Simulation summary

amorphous indium gallium zinc oxide with an atomic ratio of In:Ga:Zn = 1:4:1, 12 O atoms (those within 4 Å of the defect) at an O vacancy (charge +2; the missing O was bonded to 3 In and 1 Ga; nearest metals In at 2.4 Å, In at 2.5 Å, In at 2.5 Å, Ga at 2.5 Å and Ga at 3.2 Å) by r2SCAN meta-GGA (remark: not checked against measurements; a learned potential made the glass; includes a lasting rearrangement of the glass; without the cell's charged background, about 0.2 eV higher per unit of positive charge) -> initial-state contribution to the mean oxygen 1s binding-energy shift from the same atoms in the absence of the defect -0.12 eV
Ag/Al(110) (single adatom) by transition-state theory on PBEsol with r2SCAN+rVV10's prefactor (remark: the same calculation in r2SCAN+rVV10 missed its lab check on barriers) -> hop frequency per pathway in the second easiest direction at 25 °C 0.00012 s⁻¹, hop frequency per pathway in the second easiest direction at 100 °C 0.24 s⁻¹, hop frequency per pathway in the second easiest direction at 250 °C 1400 s⁻¹, hop frequency per pathway in the second easiest direction at 400 °C 170000 s⁻¹
adsorbate-free Mo(110), band of the antisymmetric deformation of CH3 bonded to three Mo (2 modes per cell) at the reacting site after the step AlMe3 → AlMe2* + Me*, simulation cell of 1.1 nm² by rev-vdW-DF2 (remark: such values missed their lab check in r2SCAN+rVV10; the product may have lower forms) -> intensity-weighted mean harmonic frequency 1268 cm^-1
HfO$_2$ (polar orthorhombic Pca2₁) doped with Gd on 6.25% of the cation sublattice and charge-balanced by vacancies on 1.56% of O sites, -1% biaxially strained (111) film, disorder represented by a single Hf$_{30}$Gd$_2$O$_{63}$ SQS, concerted polarization flip along the tetragonal pathway by r2SCAN+rVV10 -> average anion displacement during polarization switching, measured against the cations 0.550 Å, anion effective charge Z$_{eff}$ averaged over its displacement -1.95 e
bixbyite In$_2$O$_3$, Mo-for-In substitution next to a N-for-O substitution, charge +1, spin 1/2, on the In site with 6 O at a mean 2.19 Å, about C1 symmetry, nucleus: Mo with 1 N at 1.76 Å and 5 O at 1.99 to 2.21 Å, part of the defect and with the most spin by HSE06 hybrid DFT -> Voronoi atomic spin population ρ 0.881 electrons, integrated s spin density inside the atomic PAW sphere 0.004 electrons, d-projected spin magnetization within the atom's PAW sphere 0.798 electrons, f-electron spin density integrated over the atomic PAW sphere 0.001 electrons
one bromine atom incorporated on the silicon sublattice of CoSi$_2$ at 1.9 Å below the Co/Si-terminated (110) face by BEEF-vdW on rescaled rev-vdW-DF2 geometries (remark: the same calculation in rev-vdW-DF2 missed its lab check on pure metals; metastable, as the impurity lies over 1 eV lower away from the site) -> formation energy of substitutional Br on the Si site relative to HBr(g) − 1/2 H$_2$(g) and Si(s) 3.60 eV, energy change on moving the impurity to this site from an equivalent site 3.8 Å below the surface 0.14 eV
gaseous SnMeF2, name: difluoro(methyl)tin by binary-encounter-Bethe (BEB) theory on G0W0 levels//ωB97X-D3(BJ) (remark: not checked against measurements) -> Maxwellian-averaged ionization rate coefficient at an electron temperature of 2 eV 1.3e-16 m³/s, Maxwellian-averaged ionization rate coefficient at an electron temperature of 3 eV 1.2e-15 m³/s, Maxwellian-averaged ionization rate coefficient at an electron temperature of 5 eV 9e-15 m³/s, Maxwellian-averaged ionization rate coefficient at an electron temperature of 10 eV 5.3e-14 m³/s
acid dissociation [Co(C$_3$H$_4$N$_2$)$_2$(H$_2$O)$_4$]²⁺ ⇌ [Co(C$_3$H$_4$N$_2$)$_2$(OH)(H$_2$O)$_2$]⁺ + H$_2$O + H⁺ in water, ligand, in any protonation state: imidazole by r2SCAN-D4/SMD//B3LYP-D4 with no outer waters and a literature proton hydration energy (remark: the same calculation in ωB97M-V/SMD missed its lab check; the method's mean absolute error on like measurements is 4.0 log units) -> acid dissociation exponent at 25 °C 9.4
nitrided SiO2 on Si0.75Ge0.25(110) strained to Si, O atom (bonded to 2 Si at 1.62 Å with an angle of 128°; 3.1 Å from the defect's centre; 2.1 Å into the amorphous SiO2 from the interface) at an N dangling bond (backed by two Si) with O in place of the N (charge 0; 0.1 Å into the amorphous SiO2 from the interface) in a stack by HSE06 ΔSCF (remark: atoms' shifts narrowly missed their lab check; one small model of the interface) -> O 1s binding energy shift relative to the average inside the defect-free amorphous SiO$_2$ -0.31 eV
vapor-phase conversion of WH$_3$Cl$_2$ and BH$_3$ into WH$_4$Cl and BH$_2$Cl by exchange of ligands by ωB97X-D3(BJ) -> length of the first reactant's tungsten–chlorine bond undergoing reaction 2.24 Å, Mayer bond order of the reacting W-Cl bond in the first reactant 1.19, net charge on the W atom in reactant 1 by Hirshfeld partitioning 0.41 e, d(B–H) of the reacting bond in the second reactant 1.20 Å, B–H Mayer bond order in the second reactant (reacting bond) 0.98, Hirshfeld atomic charge q(B) in the second reactant 0.18 e
ZrHfO$_4$ in #7, Cr-for-Hf substitution, polar orthorhombic phase, Hf and Zr in alternate (001) planes, charge 0, spin 1, about C1 symmetry, nucleus: Hf with 7 O at 2.03 to 2.40 Å, 3.48 Å from the atom with the most spin by PBEsol on HSE06 geometries (remark: hardly checked against measurements for such a metal; the isotropic part lacks core polarization) -> isotropic component of the ¹⁷⁷Hf hyperfine tensor 1.42 MHz, axial part (A∥ − A$_{iso}$)/2 of the ¹⁷⁷Hf hyperfine tensor 0.14 MHz
α-quartz GeO$_2$, diffusion of interstitial Sn, path: the lowest for long-range travel along one line, charge +2 by r2SCAN meta-GGA (remark: not checked against measurements) -> lowest principal component of the activation elastic dipole tensor, transition state minus the orientation average of the ground state (positive if the crystal expands) -6.8 eV, intermediate principal value of the saddle-point elastic dipole tensor relative to the orientation-averaged ground state (positive = expansive) 0.4 eV, largest principal value of the saddle-point elastic dipole tensor relative to the orientationally averaged ground-state dipole tensor (positive for lattice expansion) 5.5 eV